Calculated properties

## (11-20)-oriented NiAs-type chromium(II) telluride surface, 10.1 Å film
DFT (LDA) results
net magnetization: 1.7 μ_B/atom

## hexagonal iron monogermanide (space group P6/mmm, #191)
DFT-r2SCAN results
net magnetization: 1.0 μ_B/atom
measured: FeGe (B20, P213): saturation moment per atom 0.5 μB (bulk, field-saturated helimagnet)

## (11-20)-oriented VNbN2 surface (space group P-6m2, #187), 8.5 Å film
DFT (LDA) results
net magnetization: 0.1 μ_B/atom

## MnSb2F12 (space group P-1, #2), two-dimensional structure, 1 layer
r2SCAN+rVV10 results
net magnetization: 0.3 μ_B/atom